First-principles data

DFT-HSE06 run on β-silicon nitride, P in an interstitial position (P_i) (remark: a lower state may be missing; a further charge may be stable; this method missed its lab check) finished: most positive stable charge = 2 e, lower end of the stable charge-state range = -3 e
DFT-HSE06 run on zinc-blende Ge0.5Si0.5 (space group #216), Na replacing Si (NaSi) (remark: a further charge may be stable) finished: most positive stable charge = 1 e
r²SCAN+rVV10 with HSE06 band edges run on 2H-tungsten disulfide (space group #194), Ni replacing W (NiW) (remark: this method missed its lab check) finished: most positive stable charge = 0.00 e
DFT-HSE06 run on cuprite (cuprous oxide), Sb replacing Cu (SbCu) (remark: a charge may not be stable) finished: most positive stable charge = 2 e, lower end of the stable charge-state range = -2 e
DFT-HSE06 run on β-silicon carbide, Rh replacing Si (RhSi) (remark: a lower state may be missing; a further charge may be stable) finished: most positive stable charge = 1 e
DD-RSH-CAM run on rutile magnesium fluoride, P replacing F (PF) (remark: a further charge may be stable) finished: most positive stable charge = 4 e, lower end of the stable charge-state range = -2 e
r²SCAN with HSE06 band edges run on o-hafnium oxide (space group #29), Zr replacing Hf (ZrHf) (remark: a further charge may be stable) finished: most positive stable charge = 0.00 e
r²SCAN with HSE06 band edges run on quartz (silica) (space group #154), Ir replacing Si (IrSi) (remark: a further charge may be stable; the carriers may be the host's own; a charge may not be stable) finished: most positive stable charge = 2 e
DFT-HSE06 run on ZrO2 (zirconia) (space group #29), Gd replacing Zr (GdZr) (remark: not checked against measurements) finished: most positive stable charge = 1 e, lower end of the stable charge-state range = -1 e
DD-RSH-CAM run on ZrSiO4 (zirconium silicate) (space group #141), P replacing Si (PSi) (remark: this method missed its lab check) finished: most positive stable charge = 1 e, lower end of the stable charge-state range = -2 e
DFT-HSE06 run on Pb2ZrTiO6 (PZT 50/50) (space group #160), W replacing Pb (WPb), at the 3a Wyckoff position with 9 O nearest neighbours, average distance 2.77 Å (remark: a further charge may be stable) finished: most positive stable charge = 4 e, lower end of the stable charge-state range = -4 e
r²SCAN+rVV10 with HSE06 band edges run on In3AlAs4 (space group P-43m), Cr on Al's site, an ordered alloy (remark: this method missed its lab check) finished: most positive stable charge = 1 e, lower end of the stable charge-state range = -1 e